DFT results

The F–F complex (F_i–F_O) in monoclinic HfO2 (charge -1, spin 1/2, on the O site with 3 Hf at a mean 2.08 Å, about C1 symmetry, nucleus: F with 3 Hf at 2.18 to 2.30 Å, 1 F at 2.23 Å and 1 O at 2.39 Å, part of the defect, 2.3 Å from the atom with the most spin) was studied in DD-PBE0 on HSE06 geometries, where its a_iso(¹⁹F) equals 5.63 MHz, its anisotropic hf coupling A_aniso of ¹⁹F (A∥ = A_iso + 2A_aniso) equals 4.93 MHz and its integrated spin magnetization in the atom's Voronoi volume equals 0.007 electrons.